Computed values

The reaction HfI* + F* + SiI4(g) → HfI2* + SiFI3(g) at a top Hf atom (originally bonded to 6 F) on (100)-oriented HfF$_4$ surface (1.52 nm² supercell) was studied in r2SCAN+rVV10 (remark: not checked against measurements; a state may be metastable), where its reaction energy for uptake of the ligand equals -0.11 eV.
Tetrakis(dimethylamido)hafnium adsorbed on a full inhibitor layer of butanethiol (bound by BuSH → C4H9S* + H*; 5.1 per nm²) on bare C54 TiSi$_2$(001) surface (surface cell area 1.57 nm²) was studied in optB88-vdW//r2SCAN+rVV10 (remark: not checked against measurements; the slab has a lower form), where its E$_{ads}$ of the molecule (negative = bound) equals -0.78 eV.